| compound | symmetry | case | functional | remark | result |
|---|---|---|---|---|---|
| TaWCo8Cu2 | P-4m2, no. 115 | SL with (m, n) = (1, 1) | DFT (PBEsol) | - | R(589 nm) 60.97 %; real refractive index (589 nm) 3.498; real refractive index (193 nm) 1.116 |
| B2AsP | Pmc21 | - | DFT (r2SCAN) | - | hole effective mass mh* harmonically averaged over directions 0.309 m_0 |
| AlGaTe3 | Imm2, no. 44 | SL with (m, n) = (1, 1) | SOGGA | - | formation enthalpy -0.25 eV atom⁻¹ |
| SrMg2AsP | Cmmm, no. 65 | SL with (m, n) = (1, 1) | B1WC | - | calculated energy band gap 1.22 eV |
| MgRu2CoC | P4/mmm | - | BLYP | - | formation enthalpy -0.06 eV atom⁻¹ |
| PtPdNiAl | Pmmm, no. 47 | - | DFT (r2SCAN) | - | net magnetic moment μ 0.20 μB per atom |
| RuNiPt4 | Amm2, no. 38 | - | HISS | - | density of states within about 0.4 eV of the Fermi energy 0.420 states/eV per atom; DOS spin polarization near EF -22.54 %; maximum atom-resolved spin moment 2.443 Bohr magnetons |
| BaAg2Pd | Cmcm, no. 63 | - | PET-OMAD-S (machine-learned potential) | - | formation enthalpy -0.23 eV atom⁻¹ |
| Ti10VCr | P-62m, no. 189 | SL with (m, n) = (1, 1) | optB88-vdW | - | net magnetic moment μ 0.24 μB per atom |
| FePdNi4 | P-3m1, no. 164 | SL with (m, n) = (2, 2) | DFT (PBEsol) | - | V/N 11.4 Å^3/atom |
| KScO2 | P63/mmc, no. 194 | - | DFT (PBEsol) | - | V/N 13.5 Å^3/atom |
| Co3Ni3Cu2 | Pmn21, no. 31 | SL with (m, n) = (2, 2) | MACE-MPA-0 (machine-learned potential) | - | V/N 11.1 Å^3/atom |
| CsRbC2N2 | Pm | 1 + 1 superlattice | DFT (r2SCAN) | - | V/N 23.7 Å^3/atom |
| MnFeCo2Si2 | Pmc21, no. 26 | SL with (m, n) = (1, 1) | rVV10 | - | calculated energy band gap 0.00 eV |
| Sc2Ru3Co | R-3m, no. 166 | - | LDA+SOC | - | density of states within about 0.4 eV of the Fermi energy 1.144 states/eV per atom; maximum atom-resolved spin moment 0.365 Bohr magnetons; largest orbital moment magnitude on any atom 0.049 Bohr magnetons |
| Mg2ZnAl2 | P2/m | - | DFT (PBEsol) | - | density of states within about 0.4 eV of the Fermi energy 0.408 states/eV per atom |
| Y4Zn2MgAl | P4/mmm, no. 123 | SL with (m, n) = (2, 2) | mBEEF | - | calculated energy band gap 0.00 eV |
| LaYAg2 | Fm-3m, no. 225 | - | DFT (PBEsol) | - | density of states within about 0.4 eV of the Fermi energy 0.975 states/eV per atom |
| ReWTe4 | P-3m1, no. 164 | SL with (m, n) = (2, 2) | hybrid DFT (HSE06) | - | density of states within about 0.4 eV of the Fermi energy 0.172 states/eV per atom; DOS spin polarization near EF 83.62 %; maximum atom-resolved spin moment 1.143 Bohr magnetons |
| KNaCu2Te2 | P-3m1, no. 164 | - | PET-OMAD-S (machine-learned potential) | - | c44 12.44 GPa; νH 0.244; aggregate compressional wave velocity VP 3.489 km s⁻¹; transverse elastic wave velocity in the polycrystal 2.031 km s⁻¹; ΘD (elastic) 227.5 K |
| WNi3 | P4/mmm, no. 123 | - | LAK | doubtful: it includes the strain energy of another functional's geometry | formation enthalpy 0.20 eV atom⁻¹ |
| Rh3Mg2In | P4/mmm, no. 123 | - | DFT (PBEsol) | - | calculated energy band gap 0.00 eV |
| AuInGeS4 | I-4 | - | SevenNet-l3i5 (machine-learned potential) | - | maximum zone-centre phonon frequency ω_max of the modelled cell 343.9 cm^-1 |
| MnVFeSi | Pmm2, no. 25 | SL with (m, n) = (4, 4) | rMS-RPBEl | - | net magnetic moment μ 1.05 μB per atom |